Calculations on the (0001) WHg₇As₇P₆ surface (R3) with r²SCAN+rVV10 yield a surface energy of 0.24 J/m².
Calculations on the (011̄) SrCeGd₁₁Cu₃O₂₄ surface (P1) with r2SCAN yield a surface energy of 0.88 J/m².
Calculations on the (010) GaTeI surface (Pnma) with r²SCAN+rVV10 yield a surface energy of 0.12 J/m².
With r²SCAN+rVV10, we obtain for the (001) LaDyO₂Cl₂ surface (P4/nmm) a surface energy of 0.38 J/m².
Calculations on the (110) surface of FePd6 (C2/m) with r2SCAN yield a surface energy of 1.91 J/m².
With r2SCAN, we obtain for the (331) Ba₂SrB₂N₄ surface (Fd3̄m) (remark: perhaps lowered by a distortion) a surface energy of 0.95 J/m².
With r2SCAN, we obtain for the (011) BiNbO₄ surface (C2/c) a surface energy of 0.58 J/m².
Calculations on the (011) LuHf₂Pt₃Sn₂Bi surface (C222₁) with r2SCAN yield a surface energy of 1.65 J/m².
Calculations on the (001) surface of NdScNi (Pnma) (no spin) with r²SCAN+rVV10 yield a surface energy of 1.28 J/m².
Calculations on the (101) Mg₂Cu surface (Fddd) with r2SCAN yield a surface energy of 1.00 J/m².
Calculations on the (311̄) Sr₂Ru₃O₈ surface (C2/m) with r2SCAN yield a surface energy of 0.93 J/m².
With r2SCAN, we obtain for the (101̄1) LaNi₂ surface (P6₃/mmc) (treated as non-magnetic) a surface energy of 1.01 J/m².
With r2SCAN, we obtain for the (101̄0) AuReN₂ surface (P6₃/mmc) a surface energy of 2.09 J/m².
With r²SCAN+rVV10, we obtain for the (010) Cs₂NH₂ surface (C2) a surface energy of 0.11 J/m².
With r2SCAN, we obtain for the (111) HfNbBC surface (Cmcm) a surface energy of 2.32 J/m².
Calculations on the (011) CaMgSnS₄ surface (Pmc2₁) with r²SCAN+rVV10 (remark: may be polar) yield a surface energy of 0.83 J/m².